1. aqueous conversion of [TaF(OH)5]⁻ (octahedral, singlet) to [TaOF(OH)3(H2O)]⁻ (octahedral, singlet), balanced with H2O(l): PBE0-D3(BJ)/SMD//B3LYP-D4 with no outer waters (remark: not checked against measurements) Gibbs energy change under standard-state conditions at 25 °C 0.8 kJ mol⁻¹
2. periclase (MgO), magnesium monovacancy, defect charge -1, spin state S = 1/2, local symmetry close to C_4v: DD-PBE0 on HSE06 geometries (remark: HSE06, which gave the structure, may spread the hole too far) summed spin population Σρ(Mg) -0.01 electrons, summed spin population Σρ(O) 1.01 electrons
3. bare Mo(110), reaction [C4H10O3P]* + Mo(CO)6 → [C4H10O3P]Mo(CO)5* + CO at a full inhibitor layer of butylphosphonic acid (bound by BuPO3H2 → PC4H10O3* + ½ H2; 5.9 per nm²), less one molecule per cell,, 1.54 nm² cell: rev-vdW-DF2//r2SCAN+rVV10 (remark: not checked against measurements; from a constrained structure, not a true saddle; the reference layer relaxed to a lower form) transition-state energy relative to the separated reactants 5.70 eV, E_a from the adsorbed state 6.05 eV
4. gaseous MoCl5(NH3): PBE0-D3(BJ) shortest centre–ligand Mo–Cl bond length 2.211 Å, maximum Mo-Cl distance between the central atom and its ligands 2.304 Å, distance from the central Mo to the ligand N atom 2.288 Å, partial charge on the central Mo from IAO population analysis 1.24 e, atoms-in-molecules (AIM) charge of the central Mo atom 2.16 e
5. CaPtIn2 (space group Cmcm), crystal structure from r2SCAN, cell edges a, c, b in order of increasing length: HSE06 + Boltzmann transport with a constant mean free path (remark: the same calculation in r2SCAN missed its lab check) apparent charge-carrier density from the modulus of the mean Hall constant at 295 K 16.7 ×10²² cm⁻³, carrier Hall mobility normalised to a mean free path of 1 nm at 295 K 0.243 cm² V⁻¹ s⁻¹
6. a-TiO2 (4.1 OH/nm²), Mo(CO)6 adsorbed, 1.46 nm² supercell, gas pressure 10 Pa: transition-state theory on optB88-vdW//r2SCAN+rVV10 (remark: not checked against measurements; one patch of a glass that a learned potential made) log10 θ_mol,eq (fractional, non-reactive) at 250 °C -5.7
7. adsorbate-free Ru(0001), reaction SiMe3(NMe2) → SiMe3* + NMe2* (dissociative adsorption), slab model with a 1.01 nm² lateral cell: r2SCAN+rVV10 (remark: not checked against measurements) pre-reaction adsorption energy, negative when bound -1.45 eV, energy of reaction, from isolated reactants to product -2.01 eV
8. the first transition state in the aqueous oxidation of the Si-Ge bond of Si(OSiH3)(GeH3)2-GeH3 (a cluster model of SiGe under its native oxide) by H2O2, 3 further explicit waters, etchant at 1 mol/L, multistep oxidation; at this point: Si-O forms and 2 H transfers: ωB97M-V/SMD//B3LYP-D4 Wiberg index of the scissile Si–Ge bond to the leaving group 0.92, q_IAO(central Si) 0.68 e, IAO-derived partial atomic charge on the Ge being displaced 0.19 e, Wiberg bond index of the forming Si–O bond 0.36
9. MnP-type PdSi(010) with one adsorbed C atom per cell, 137 Å² surface cell: r2SCAN mean Pd–C bond distance across the interface between added atoms and substrate 2.32 Å, mean Si–C bond distance across the interface between added atoms and substrate 1.81 Å
10. model native oxide of Mo: a-MoO3, 4.1 OH nm⁻², reaction Ru(EtCp)(NC4H4) → RuC11H13N(H)* (in which the surface's O-H bond parts, with what it took from the surface in brackets; Ru(EtCp)(NC4H4) = (ethylcyclopentadienyl)(pyrrolyl)ruthenium), 1.46 nm² of surface per supercell: r2SCAN+rVV10 (remark: not checked against measurements; one patch of a glass that a learned potential made) ΔE, separated reactants → adsorbed products -1.80 eV
11. gaseous SiH2Br, name: bromosilyl radical: ωB97M-V//ωB97X-D3(BJ) Si 3p contribution to the hole orbital after ionisation without geometry relaxation 60 %, Br 4p contribution to the hole orbital after ionisation without geometry relaxation 17 %, Si 3s contribution to the hole orbital after ionisation without geometry relaxation 12 %, H 1s contribution to the hole orbital after ionisation without geometry relaxation 7 %, root-mean-square orbital radius r_rms of the electron removed by vertical ionization 1.7 Å
12. extra hydrogen atom in an interstitial position near the Al2O3/SiC(0001) boundary (4H polytype), 2.0 Å into the amorphous Al2O3 from interface 1, the Si face, (0001), of 4H-SiC against Al2O3, bonded to 1 O at charge +1, bonded to 2 Al at charge -1: TASK (remark: one site in one model; the same calculation in HSE06 missed its lab check) ε(+1/-1) − E_VBM, 4H-SiC 2.05 eV
13. monoclinic ZrO2(-111), hydroxylated (4.5 bridging OH per nm²), reaction O-[C3H9Si]* + MoO2Cl2 → O-MoO2Cl* + [C3H9Si]Cl at a full inhibitor layer of (dimethylamino)trimethylsilane (bound by SiMe3(NMe2) + H* → SiC3H9* + C2H7N; 3.0 per nm²), less one molecule per cell,, 1.33 nm² supercell, gas pressure 10 Pa: transition-state theory on optB88-vdW//r2SCAN+rVV10 (remark: not checked against measurements; with estimated vibrations) log10 of the net rate per site in s⁻¹ at 250 °C, ignoring competing reactions -1.3, log10 of the net rate per site in s⁻¹ at 400 °C, ignoring competing reactions 1.2, log10 of the net rate per site in s⁻¹ at 550 °C, ignoring competing reactions 0.8
14. c-Si, substitutional manganese atom, charge +1, spin 1, about Td symmetry, nucleus: Mn with 4 Si at 2.48 to 2.49 Å, part of the defect and with the most spin: r2SCAN on HSE06 geometries (remark: not checked against measurements; may be spin-contaminated) manganese-55 quadrupolar coupling constant 0.00 MHz
15. free-standing monolayer arsenene (buckled honeycomb): G₀W₀@r2SCAN theoretical band gap, E_g 3.05 eV
16. amorphous In-Ga-Zn oxide (In:Ga:Zn = 10:1:1), O atom (bonded to 3 In and 1 Zn; 3.70 Å from the defect) at interstitial H (charge +1; as a hydroxyl; nearest metals In at 2.5 Å, In at 2.7 Å, Zn at 2.7 Å, In at 2.9 Å and In at 3.1 Å): HSE06 on r2SCAN geometries (remark: such values missed their lab check; a learned potential made the glass; the sign means little, as η is near 1) ¹⁷O NMR quadrupolar coupling parameter C_Q 0.65 MHz